We ran HSE06 on r2SCAN+rVV10 geometries on polar orthorhombic (Pca21) ZrO2 with Y on 6.25% of the cation sites and compensating vacancies on 1.56% of the O sites ((111) film under -1% biaxial strain, one quasirandom Zr30Y2O63 supercell, lowest of the unconstrained polarization-reversal paths found, 32 f.u. reversed) (remark: not checked against measurements) and found that its polarization switching barrier is 27.6 meV per formula unit. We ran scalar-relativistic CCSD(T) on an isolated pair of neutral Si and Pb atoms (lowest electronic state found, relative to the separate atoms) (remark: not checked against measurements; less sure, as one determinant describes the pair poorly) and found that its interaction energy ΔE_int at 0.6 Å is 959.5 eV. When the reaction CH3CH2CH2CH3* → CH3CH2CH2CH2* + H* on Ni/Si-terminated NiSi(010) (axes b < a < c) is calculated with optB88-vdW//rev-vdW-DF2 (remark: the same calculation in rev-vdW-DF2 missed its lab check), the activation barrier relative to the adsorbed reactant is 1.34 eV and the transition-state level on the energy profile, with the gas-phase reactant as zero is 0.86 eV. When the elementary step Ru(CH2C(CH)CH2)(C6H6)* → Ru(C6H6)* + CH2C(CH)CH2* over the Ru(0001) slab is calculated with RPBE//rev-vdW-DF2 (remark: this method puts whole depositions too far uphill), the reaction energy E_rxn, non-interacting separate adsorbates is -0.12 eV. When the etch step (*O)2Si(OH)2 + HF(g) → (*O)SiF(OH)2 + *OH (HF breaking the Si-O back bond; once the site has reacted with 1 H2O) on α-cristobalite SiO2(101) surface with 4.9 single silanols/nm² (simulation box with 1.63 nm² in-plane area) is calculated with HSE06-D3(BJ)//r2SCAN+rVV10 (remark: not checked against measurements), the energy change on adsorption of the intact reactant (negative if bound) is -0.63 eV, the product energy minus the sum of the isolated reactant energies is -0.35 eV and the ΔE_rxn (separated reactants → product, best site found) is -0.54 eV. We ran r2SCAN+rVV10 on SiH3(NMe2) adsorbed on hydroxylated wurtzite ZnO(10-10), with 3.0 terminal OH, 3.0 bridging OH and 3.0 H2O per nm² (undissociated, 0.75 molecules/nm²) (remark: at best metastable, as a reacted form is lower in r2SCAN+rVV10) and found that its E_def,surf is 0.04 eV, its adsorbate strain energy (distortion/interaction analysis) is 0.02 eV, its adsorbate-slab interaction energy, excluding deformation energies is -0.65 eV and its nonlocal dispersion contribution to the adsorption energy is -0.30 eV. When the gas-phase ligand exchange Pt(CH3)2(cod) + AlCl3 → Pt(CH3)(cod)Cl + Al(CH3)Cl2 (cod: 1,5-cyclooctadiene) is calculated with r2SCAN-D4//ωB97X-D3(BJ) (remark: not checked against measurements; the saddle lies below the separated products; part of the path wasn't followed, so the barrier may be higher), the activation enthalpy ΔH‡ at 298 K relative to separated reactants (singlet pathway) is -59.5 kJ/mol. When Mo2SbS2 (P21/m, No. 11) (r2SCAN-relaxed structure, b < a < c) is calculated with PBEsol + Boltzmann transport with a constant mean free path (remark: not checked against measurements), the transverse orbital magnetoresistance Δρ/ρ at Bλ = 100 T nm (averaged over three axes) is 0.84 %, the transverse orbital magnetoresistance Δρ/ρ at Bλ = 1000 T nm (averaged over three axes) is 33 %, the orbital Δρ∥/ρ0 averaged over three axes at Bℓ = 100 T·nm is 0.48 % and the orbital Δρ∥/ρ0 averaged over three axes at Bℓ = 1000 T·nm is 15 %. When Si3Ge (P-4m2) with a substitutional Bi concentration of 7.5×10²⁰/cm³ (6.25% of Ge lattice sites) (neutral dopants arranged periodically in an ordered alloy, fixed undoped r2SCAN cell, without spin-orbit interaction) is calculated with HSE06 on r2SCAN geometries (remark: not checked against measurements), the zone-folding-corrected Fermi velocity ratio vF(doped)/vF(undoped band) is 1.02, the Fermi-surface spectral weight of the unfolded band is 89 %, the projection of the band onto Bi atoms at the Fermi surface is 6.8 % and the host band weight on the substitution site before doping (at the Fermi surface) is 1.7 %. When gaseous BH2(OH2)⁻ (singlet, in loosely held pieces, anion of: aquadihydridoboron) is calculated with ωB97X-D3(BJ), the Hirshfeld charge on B is -0.04 e. We ran transition-state theory on rev-vdW-DF2//r2SCAN+rVV10 on the reaction Mo(CO)6 → Mo(CO)5* + CO* at a full inhibitor layer of butylphosphonic acid (bound by BuPO3H2 → PC4H10O3* + ½ H2; 5.4 per nm²) on bare W(110) (1.48 nm² cell, gas at 10 Pa) (remark: not checked against measurements; a structure isn't fully relaxed; an inhibitor lifts off the surface, over an unknown barrier; from a constrained structure, not a true saddle; includes a rearrangement of the surface; the inhibitors move aside, over an unknown barrier; with estimated vibrations) and found that its lg(k/s⁻¹) for the reaction starting from the adsorbed state, 250 °C is -40.8. We ran r2SCAN+rVV10 on WOCl4 on the Si(100)-(2×1):H surface, one H on every dimer atom (undissociated, 0.85 molecules/nm²) (remark: not checked against measurements; the gap nearly closes, so it's sensitive to the cell and method) and found that its binding energy to the surface (negative if bound) is -0.68 eV. We ran PBE0-D3(BJ)//ωB97X-D3(BJ) on gaseous CoBr2⁺ (quintet, cation of: cobalt dibromide) (remark: the triplet is spin-contaminated, so the true gap may differ much; a ground state's spin is unsure) and found that its ΔE_elec(triplet − quintet) is 0.40 eV. When the exchange reaction GeH4(g) + AlCl3(g) → GeH3Cl(g) + AlHCl2(g) is calculated with transition-state theory with Eckart tunneling on ωB97M-V//ωB97X-D3(BJ) (remark: not checked against measurements), the common logarithm of the high-pressure limiting rate coefficient in cm³ molecule⁻¹ s⁻¹ at 100 °C is -24.2, the common logarithm of the high-pressure limiting rate coefficient in cm³ molecule⁻¹ s⁻¹ at 200 °C is -21.8, the common logarithm of the high-pressure limiting rate coefficient in cm³ molecule⁻¹ s⁻¹ at 300 °C is -20.1 and the common logarithm of the high-pressure limiting rate coefficient in cm³ molecule⁻¹ s⁻¹ at 400 °C is -19.0. When 4H-metallic silver (relaxed using the r2SCAN functional) is calculated with PBEsol + Boltzmann transport with a constant relaxation time (remark: the same calculation in r2SCAN missed its lab check on Hall coefficients for a constant mean free path), the low-field ordinary Hall constant at 295 K for a field applied along the a direction (positive if hole-like) is -0.967 ×10⁻¹⁰ m³/C, the initial slope dρ_H/dB of the ordinary Hall resistivity at 295 K for B ∥ c (negative if electron-like) is -0.718 ×10⁻¹⁰ m³/C and the orientation-averaged normal Hall coefficient at 295 K (low field, negative for n-type conduction) is -0.884 ×10⁻¹⁰ m³/C. When one Ar atom in hydrogenated amorphous silicon carbonitride (SiCN:H) with 21% H (modelled as Si46N32C26H28) (at one cell's bottleneck, in a ring of 6 Si, 3 C and 3 N atoms, centred 0.64 Å from the nearest atom of the undisturbed glass, closest contact Ar to H 2.30 Å) is calculated with PBE0-D3(BJ) on r2SCAN+rVV10 geometries (remark: not checked against measurements; the glass is a bond-switching model; bonds of the glass change), the bottleneck energy of the easiest permeation path through the glass, relative to the permeant in vacuum is 4.10 eV and the bottleneck energy of the easiest diffusion path through the glass, relative to the most stable site is 4.35 eV.